ZrF(ad) → Zr(ad) + F(ad) on the Al-terminated D0₂₃ ZrAl3(110) slab | rev-vdW-DF2 | TS Zr···F distance (bond cleavage): 4.03 Å | modulus of the imaginary harmonic frequency of the transition structure on a rigid slab: 56 cm-1 | net Bader charge of the adsorbate at the transition state: -0.36 e | ZPE difference between transition state and initial state: -0.01 eV